Calculated properties

CuTlF4 (R-3m) was studied in DFT (PBEsol), where its volume equals 12.9 A^3/atom.
Within DFT (PBE), tetragonal CoGa5Y (P4/mmm) (1.5 GPa) is found to have a volume of 17.2 A^3/atom.